First-principles data

| crystal | symmetry | case | theory | remark | work function [eV] |
|---|---|---|---|---|---|
| Au5Ag2In3 | C2/c | (001) surface, 7.7 Å film | r2SCAN+SOC | - | 4.49 |
| YHf2Zr3N6 | C2/m | (100) surface, t_film = 20.6 Å | DFT-HSE06 | - | 2.09 |
| Hf2Nb2C3 | C2/m | (001) surface, t_film = 16.0 Å | DFT-r2SCAN | - | 3.59 |
| Ca2PtP | - | slab model of the (010) surface, ~9 Å thick, indexed on the ordered crystal's axes, outermost Ca replaced by Ba | DFT (LDA) | - | 2.70 |
| TiRuAgAl | I-4m2 | (100) surface, t_film = 7.5 Å | DFT-r2SCAN | - | 4.15 |
| Ba4Ag2N | P21/m | (010) surface, t_film = 3.8 Å | DFT-PBEsol | doubtful: the cells may differ in a second way, such as a distortion that only some of them made, so their differences needn't come from the stated change | 2.34 |
| PdGa | P213 | (001) surface, 14.6 Å film | DFT-PBEsol | - | 4.50 |
| LaYBiTe | R3m | (11-20) surface, t_film = 4.5 Å | DFT-HSE06 | - | 3.03 |
| Zn4Al | - | slab model of the (10-11) surface, approximately 10 Å thick, {733} in cubic notation, with cadmium replacing the outermost zinc | DFT-PBEsol | - | 4.30 |
| AuAl | I4/mcm | (100) surface, t_film = 13.1 Å | r2SCAN+SOC | - | 4.18 |
| AgCuAu2Sn2 | Cmme | (010) surface, t_film = 6.6 Å | DFT-HSE06 | doubtful | 4.39 |
| Cu2Zn3 | Fdd2 | (100) surface, t_film = 8.7 Å | DFT-PBEsol | - | 4.66 |